Computed values

| Formula | System | Theory | Remark | Result |
|---|---|---|---|---|
| amorphous SiO2 on amorphous InGaZnO4 | Si atom (bonded to 4 O at 1.60 to 1.63 Å; 5.0 Å into the amorphous SiO2 from the interface) in a stack | PBEsol ΔSCF on HSE06 geometries | atoms' shifts narrowly missed their lab check; one small model of the interface; the frozen core made Si's shifts 12% too large in test molecules | core-level Si 2p binding-energy shift (relative to the mean line inside the amorphous SiO2) -0.02 eV; initial-state part of the Si 2p shift (relative to the mean line inside the amorphous SiO2) -0.08 eV; final-state (screening) part of the Si 2p shift (relative to the mean line inside the amorphous SiO2) 0.06 eV |
| H/Si(001)-(2×1), H-covered everywhere but the reaction site | reaction Ge2H6(g) → Ge2H5* + H* (dissociative adsorption) at the two atoms of one dimer (bare Si and bare Si), periodic surface cell, 2.36 nm² | transition-state theory on HSE06-D3(BJ)//r²SCAN+rVV10 | r2SCAN+rVV10 missed its lab check on barriers | log10 of the rate of crossing the barrier in s⁻¹ (from the gas at 1 Torr, per free site, 400 °C) 4.2; log10 of the rate of crossing the barrier in s⁻¹ (from the gas at 1 Torr, per free site, 600 °C) 3.6; log10 of the rate of crossing the barrier in s⁻¹ (from the gas at 1 Torr, per free site, 800 °C) 3.3; log10 of the rate of crossing the barrier in s⁻¹ (from the gas at 1 Torr, per free site, 1000 °C) 3.1; log10 of the rate constant of crossing the barrier in s⁻¹ (from the adsorbed state, 400 °C) 10.7; log10 of the rate constant of crossing the barrier in s⁻¹ (from the adsorbed state, 600 °C) 11.1 |